Crystal	Symmetry	System	Method	Remark	Result
LuPd₃Au	P1, no. 1	P1 ordering, 39% unlike pairs	r2SCAN meta-GGA	-	density of states within about 0.4 eV of the Fermi level 0.480 states/eV per atom; energy relative to the Cm order 7.611 meV/atom
ScGaBr₆	Fm3̄m, no. 225	-	SevenNet-l3i5 (machine-learned potential)	-	bulk modulus 29 GPa
WCl₆ (tungsten(VI) chloride)	R3̄, no. 148	strained +6.75% in shear between [11̄00] and [112̄0]	N12-SX	-	computed band gap 2.83 eV
Co₂PtNi₃	P3m1, no. 156	(0001)-plane biaxial strain: -2.4%	WC	-	net moment 0.92 μB/atom
NiPd₂Fe	P4/mmm, no. 123	(001)-plane biaxial strain: -1%	MACE-MPA-0 (machine-learned potential)	-	volume 13.6 Å³/atom
RbOsOBr4	C2/m	-	DFT-LDA	doubtful: the average over energy may be far from the value at the Fermi level itself, and can even change the other way	density of states within about 0.2 eV of the Fermi level 0.975 states/eV per atom
LaYTa₂O₈	P2, no. 3	strained +3.6% in shear between [010] and [001]	r2SCAN meta-GGA	-	computed smallest direct gap 4.676 eV
Gd₂CN₂O₂	P3̄m1, no. 164	(0001)-plane biaxial strain: -0.75%	GGA-PBEsol	doubtful	mean electron mass 7.84 m_e
ZrGeO₄ (zirconium orthogermanate)	P4/nbm, no. 125	+2% (001) biaxial strain, out-of-plane dimension fixed	rigid-ion Morse (force field)	-	energy relative to the unstrained cell 14.71 meV/atom; mean in-plane stress, positive in tension 10.76 GPa
CaCuAsF	P4/nmm, no. 129	-	PET-MAD-S 1.6 (machine-learned potential)	-	energy of formation -1.95 eV/atom
Cu₇Cd	Fm3̄m, no. 225	-	r2SCAN meta-GGA	-	density of states within about 0.2 eV of the Fermi level 0.300 states/eV per atom
TlInCl6	C2	-3.6% biaxial strain in the (001) plane	HSE06+D3	-	computed band gap 3.89 eV